First-principles data

process SnOBr2(g) + e⁻ → SnBr2(g) + O⁺(g) + 2e⁻
functional: ωB97M-V//ωB97X-D3(BJ)
remark: not checked against measurements
thermochemical threshold energy at 0 K: 16.07 eV

RuF2 adsorbed on Ru(0001)
functional: rev-vdW-DF2
remark: this method missed its lab check
formation energy (against Ru(s), HF(g) and H2(g)): 0.27 eV

YAl3N4 (space group Cm), C on N's site, an ordered alloy, on the 2a site with 2 Al + 2 Y neighbours at a mean 1.99 Å
functional: DFT (r2SCAN)
remark: this charge state isn't settled
local moment on the C atom (charge +2, in its PAW sphere): 0.37 μB
local moment on the C atom (charge 0, in its PAW sphere): 0.39 μB

distorted form of the adsorbate-free c-TaN(100) surface, surface Ta atom (bonded to H and 5 N; 0.5 Å below the adsorbate-free surface's top heavy atom) beside reacted HCl (split into Cl (on Ta) and H (on Ta)), adsorbed at a surface density of 0.65 × 10¹⁴ per cm²
functional: RPBE ΔSCF on r²SCAN+rVV10 geometries
remark: its lab check passed, but had no case like this; the thin slab distorts; the surface is metastable, as it has a lower form; the slab is probably too thin, so it may be 0.4 eV off; its calibration, in a metal, may not carry over; other products may be lower
core-level Ta 4f7/2 binding energy (from the Fermi level, calibrated to one measured line): 23.59 eV